Computed values

We ran r²SCAN+rVV10 on ZrAs₂Se in #99 and found that its atomic volume is 22.7 Å³/atom.
When Y₄PdC₂ in #63 is calculated with r2SCAN, the ⟨q_Bader⟩(Y) is 1.62 e, the ⟨q_Bader⟩(Pd) is -1.91 e and the ⟨q_Bader⟩(C) is -2.29 e.
When C₂₈H₂₂Cd₃O₂₀P₄ in #2 is calculated with HSE06, the calculated bandgap is 4.49 eV.
When RbSr₂US₅ in #71 is calculated with r²SCAN+rVV10 shifted to the HSE06 gap, the calculated absorption onset energy minus bandgap is 0.17 eV, the direct-transition absorption onset at α = 10 × 10⁴ cm⁻¹ is 2.78 eV, the absorption coefficient at 589 nm from direct transitions is 0.026 per μm and the maximum theoretical PV efficiency for a 0.5-micrometer-thick absorber (direct absorption only) is 15.8 %.
We ran r2SCAN on K₃Li₂IO₆ in #12 and found that its valence-band separation E_v1 − E_v2 is 0.16 eV.
When Zr₆MnSe₂ in #189 is calculated with r2SCAN, the volume scaling exponent of the magnetic moment is 2.46 and the modulus of hydrostatic compression is 114 GPa.
We ran r2SCAN on Mn₂GaS₄ in #227 and found that its plasma energy ħω_p is 1.95 eV, its √⟨v_F²⟩ is 2.93 ×10⁵ m/s, its electrical resistivity times electron MFP is 39.8 ×10⁻¹⁶ Ω m² and its spin polarization of the current is 78 %.
When Rb₂SiS₃ in #12 is calculated with r²SCAN+rVV10, the Rb 4p electron count per atom (filled states) is 6.0, the rubidium 4p band centre (filled states only, valence band top at zero) is -9.96 eV, the Si 3p electron count per atom (filled states) is 2.2, the S 3p electron count per atom (filled states) is 4.9 and the sulfur 3p band centre (filled states only, valence band top at zero) is -1.66 eV.
We ran r²SCAN+U on Li₄Mn₃V(PO₄)₄ in #6 and found that its modulus of rigidity (G) is 49.1 GPa, its E-modulus is 125 GPa, its Poisson's coefficient ν is 0.28, its crystallographic density D_x is 3.46 g/cm3, its modulus of hydrostatic compression is 93.1 GPa and its universal anisotropy factor A_U is 0.14.
When TaFe₂Pt in #119 is calculated with r2SCAN, the absolute local spin moment on Ta including SOC is 0.46 Bohr magnetons, the absolute local spin moment on Fe including SOC is 2.56 Bohr magnetons and the total spin moment M_spin with spin–orbit coupling (SOC) is 4.23 μB per formula unit.
We ran r2SCAN on Sr₃Al₄ in #71 and found that its unscreened Drude plasma energy is 2.72 eV, its lowest bare plasma energy over all polarisations is 2.11 eV, its ħω of the lowest plasmon is 11.20 eV, its plasmonic quality factor −ε_1/ε_2 at 633 nm is 0.37, its solar absorptance of an opaque sample is 49 % and its visible light transmittance of a 10 nm film is 40 %.
When NbBr2Cl2 in Immm is calculated with r²SCAN+rVV10, the principal EFG component V_zz at the Nb site is -4.02 ×10²¹ V/m², the EFG asymmetry (Nb) is 0.47, the Nb quadrupolar coupling magnitude is 31.1 MHz, the frequency of the uppermost Nb NQR line is 5.09 MHz, the principal EFG component V_zz at the Cl site is 4.28 ×10²¹ V/m² and the EFG asymmetry (Cl) is 0.23.
When monoclinic Li2ZrO3 in C2/c is calculated with r²SCAN shifted to the HSE06 gap, the static refractive index n(0) is 1.92, the high-frequency relative permittivity is 3.68, the optical constant n at 589 nm is 1.95, the long-wavelength birefringence is 0.064, the refractive-index anisotropy at 589 nm is 0.069 and the V_d is 42.
When RbCaTaS₄ in #11 is calculated with r²SCAN+rVV10, the Ta–S nearest-neighbor distance is 2.25 angstrom, the Ca–S nearest-neighbor distance is 2.88 angstrom and the Rb–S nearest-neighbor distance is 3.25 angstrom.
When Sc₄Rh₂Zn in #166 is calculated with r2SCAN, the orbital-resolved DOS at E_F for Sc 3d (eV⁻¹ per Sc atom) is 0.77, the orbital-resolved DOS at E_F for Rh 4d (eV⁻¹ per Rh atom) is 0.18 and the orbital-resolved DOS at E_F for Zn 3d (eV⁻¹ per Zn atom) is 0.019.
We ran r2SCAN on Li₄Dy₃YS₈ in #166 and found that its in-plane (ab) electron effective mass is 0.46 m_0 and its electron effective mass along c is 0.57 m_0.
We ran r2SCAN on PdCuAgAu in #99 and found that its second-order elastic constant C11 is 189 GPa, its second-order elastic constant C12 is 111 GPa, its second-order elastic constant C13 is 139 GPa, its second-order elastic constant C33 is 160 GPa, its second-order elastic constant C44 is 66.1 GPa and its second-order elastic constant C66 is 46.5 GPa.
When NiAsO₂ in #1 is calculated with r²SCAN+U shifted to the HSE06 gap, the refractive index at 589 nm in a direction 36° from the b axis is 2.31, the principal refractive index at 589 nm (axis inclined 16° to c) is 2.86 and the index of refraction at 589 nm along a principal axis tilted 6° from a is 4.45.
We ran r2SCAN on BaNiCuAl₅ in #44 and found that its plasma energy ħω_p is 4.83 eV, its √⟨v_F²⟩ is 7.57 ×10⁵ m/s, its electrical resistivity times electron MFP is 17.0 ×10⁻¹⁶ Ω m², its minimum unscreened plasma frequency is 4.28 eV, its maximum Drude plasma frequency is 5.70 eV and its resistivity × MFP along the best axis is 12.5 ×10⁻¹⁶ Ω m².
We ran r2SCAN on Sn(PO₄)(OH) in #2 and found that its Sn 5s electron count per atom (filled states) is 0.6, its tin 5s band centre (filled states only, valence band top at zero) is -7.91 eV, its Sn 5p electron count per atom (filled states) is 0.9, its tin 5p band centre (filled states only, valence band top at zero) is -5.22 eV, its H 1s electron count per atom (filled states) is 0.3 and its hydrogen 1s band centre (filled states only, valence band top at zero) is -6.09 eV.
We ran r²SCAN shifted to the HSE06 gap on Zr2N2Se in P-3m1 and found that its RI at 589 nm (polarization ⊥ c) is 3.14 and its refractive index n_c at 589 nm is 3.21.
We ran r²SCAN+rVV10 on Li₂(N₂H₄)(BH₄)₂ in #19 and found that its density-of-states mass m_d* for holes is 16 m_0, its hole effective density of states (Nv) at 300 K is 1.6e+21 per cm³ and its valence-band separation E_v1 − E_v2 is 0.00 eV.
We ran r2SCAN on YPt₂Al₅ in #71 and found that its principal EFG component V_zz at the Y site is 11.2 ×10²¹ V/m² and its EFG asymmetry (Y) is 0.22.
When Rb₃Ce₂AcTe₆ in #12 is calculated with HSE06, the calculated minimum vertical gap between the valence and conduction bands is 2.70 eV.